rev-vdW-DF2 run on Ta2RhAu [P4/mmm] (remark: doubtful: it includes the strain energy of another functional's geometry) finished: mixing energy relative to TaRh and TaAu in the P4/mmm structure = -21.00 meV/atom